Calculated properties

We ran WC on tetragonal TaMnNi$_{2}$ [#139] (remark: doubtful: it includes the strain energy of another functional's geometry) and found that its formation energy is -0.21 eV per atom.
We ran r2SCAN on trigonal MnCdSe$_{2}$ [#164] (periodic 3/3 multilayer) (remark: not the ground state) and found that its volume is 21.9 Å³ per atom.
When Y4C2SeS [R3m] (1 + 1 superlattice) is calculated with SCAN (remark: doubtful), the hole mass (harmonic mean over directions) is 0.653 m_e.
We ran MACE-MPA-0+D3(BJ) (machine-learned potential) on BaSr2TeSeS [P1, no. 1] (1/1 superlattice) and found that its volume is 33.2 Å³ per atom.
We ran PET-MAD-S 1.6 (machine-learned potential) on monoclinic ZrNbMo$_{2}$SiGe [#6] (periodic 1/1 multilayer) and found that its formation energy is -0.59 eV per atom.
We ran PBEsol on hexagonal YAuO$_{2}$ [#194] (remark: doubtful) and found that its hole mass (harmonic mean over directions) is 0.787 m_e.
We ran PET-OMat-S (machine-learned potential) on tetragonal TaNbCo [#127] (periodic 1/1 multilayer) and found that its formation energy is -0.20 eV per atom.
We ran r2SCAN on hexagonal HfNbCS [#187] and found that its density of states within about 0.4 eV of the Fermi level is 0.325 states/eV per atom.